amorphous In-Ga-Zn-O (In:Ga:Zn = 1:4:1), O atom (neighbours Ga at 1.85 Å (which has 4 O), Ga at 1.87 Å (4 O), Ga at 1.91 Å (5 O); 2.41 Å from the defect) at an O vacancy (charge +2; the missing O was bonded to 1 In and 3 Ga; nearest metals Ga at 2.1 Å, Ga at 2.2 Å, Ga at 2.3 Å, In at 2.5 Å and Ga at 3.1 Å); LAK with a full core hole on r²SCAN geometries (remark: such values missed their lab check; a learned potential made the glass; includes a lasting rearrangement of the glass); shift of the onset of the O K-edge absorption (relative to the same atom without the defect) 0.15 eV; shift of the centroid of the O K-edge absorption (relative to the same atom without the defect) -0.25 eV
amorphous oxide of Ga and Zn in the atomic ratio 1:2, O atom (neighbours Zn at 1.83 Å (which has 3 O), Zn at 1.90 Å (4 O), Zn at 1.98 Å (4 O); 2.98 Å from the defect) at an O vacancy (charge +2; the missing O was bonded to 4 Zn; nearest metals Zn at 1.9 Å, Zn at 2.1 Å, Zn at 2.4 Å, Zn at 3.0 Å and Zn at 3.3 Å); r²SCAN with half a core hole (remark: such values missed their lab check; a learned potential made the glass); shift of the onset of the O K-edge absorption (relative to the same atom without the defect) -0.53 eV; shift of the centroid of the O K-edge absorption (relative to the same atom without the defect) -0.04 eV
amorphous oxide of In and Zn in the atomic ratio 1:2, O atom (neighbours Zn at 1.97 Å (which has 4 O), Zn at 1.97 Å (5 O), In at 2.16 Å (5 O), In at 2.21 Å (5 O); 3.61 Å from the defect) at an O vacancy (charge +2; the missing O was bonded to 2 In and 2 Zn; nearest metals Zn at 2.1 Å, Zn at 2.3 Å, In at 2.4 Å, In at 2.4 Å and Zn at 2.8 Å); LAK with a full core hole on r²SCAN geometries (remark: such values missed their lab check; a learned potential made the glass; includes a lasting rearrangement of the glass); shift of the onset of the O K-edge absorption (relative to the same atom without the defect) -0.01 eV; shift of the centroid of the O K-edge absorption (relative to the same atom without the defect) 0.05 eV
amorphous In-Ga-Zn-O (In:Ga:Zn = 1:3:6), O atom (neighbours Ga at 1.85 Å (which has 4 O), Zn at 2.01 Å (3 O), Zn at 2.07 Å (5 O), Ga at 2.13 Å (5 O); 2.76 Å from the defect) at an O vacancy (charge 0; the missing O was bonded to 1 Ga and 3 Zn; nearest metals Zn at 1.7 Å, Zn at 1.7 Å, Zn at 1.9 Å, Ga at 2.1 Å and Ga at 3.3 Å); LAK with a full core hole on r²SCAN geometries (remark: such values missed their lab check; a learned potential made the glass); shift of the onset of the O K-edge absorption (relative to the same atom without the defect) -0.17 eV; shift of the centroid of the O K-edge absorption (relative to the same atom without the defect) -0.19 eV
amorphous In-Ga-Zn-O (In:Ga:Zn = 4:2:3), O atom (neighbours Ga at 1.87 Å (which has 5 O), Zn at 1.97 Å (4 O), In at 2.11 Å (6 O); 3.07 Å from the defect) at an O vacancy (charge 0; the missing O was bonded to 1 In, 1 Ga and 1 Zn; nearest metals In at 1.4 Å, Zn at 1.9 Å, Zn at 2.7 Å, Ga at 3.1 Å and In at 3.4 Å); LAK with a full core hole on r²SCAN geometries (remark: such values missed their lab check; a learned potential made the glass); shift of the onset of the O K-edge absorption (relative to the same atom without the defect) -0.24 eV; shift of the centroid of the O K-edge absorption (relative to the same atom without the defect) 0.17 eV
amorphous oxide of Ga and Zn in the atomic ratio 5:1, hydroxyl's O at interstitial H (charge +1); r²SCAN with a full core hole (remark: such values missed their lab check; a learned potential made the glass; some sites include a lasting rearrangement of the glass); shift of the onset of the O K-edge absorption (relative to the same atom without the defect, mean over the 24 sites where it's bonded to 2 Ga) 1.86 eV; shift of the onset of the O K-edge absorption (relative to the same atom without the defect, mean over the 3 sites where it's bonded to 2 Ga and 1 Zn) 1.49 eV; shift of the onset of the O K-edge absorption (relative to the same atom without the defect, mean over the 4 sites where it's bonded to 1 Ga and 1 Zn) 1.59 eV; shift of the centroid of the O K-edge absorption (relative to the same atom without the defect, mean over 33 sites) 0.98 eV; shift of the centroid of the O K-edge absorption (relative to the same atom without the defect, lowest of 33 sites) 0.34 eV; shift of the centroid of the O K-edge absorption (relative to the same atom without the defect, highest of 33 sites) 1.77 eV
amorphous In-Ga-Zn-O (In:Ga:Zn = 2:1:3), O atom (of a hydroxyl; neighbours Zn at 2.06 Å (which has 4 O), In at 2.28 Å (5 O), In at 2.38 Å (5 O); H at 0.981 Å; 0.98 Å from the defect) at interstitial H (charge +1; as a hydroxyl; nearest metals Zn at 2.4 Å, In at 2.7 Å, In at 2.7 Å, Zn at 2.9 Å and Zn at 3.0 Å); r²SCAN with a full core hole (remark: such values missed their lab check; a learned potential made the glass); shift of the onset of the O K-edge absorption (relative to the same atom without the defect) 1.70 eV; shift of the centroid of the O K-edge absorption (relative to the same atom without the defect) 0.64 eV
amorphous In-Ga oxide (In:Ga = 1:2), O atom (neighbours Ga at 1.86 Å (which has 4 O), Ga at 1.87 Å (5 O), Ga at 1.91 Å (4 O); 3.06 Å from the defect) at an O vacancy (charge +2; the missing O was bonded to 2 Ga; nearest metals Ga at 1.9 Å, Ga at 2.7 Å, Ga at 2.8 Å, In at 2.8 Å and Ga at 3.1 Å); r²SCAN with half a core hole (remark: such values missed their lab check; a learned potential made the glass); shift of the onset of the O K-edge absorption (relative to the same atom without the defect) 0.10 eV; shift of the centroid of the O K-edge absorption (relative to the same atom without the defect) 0.39 eV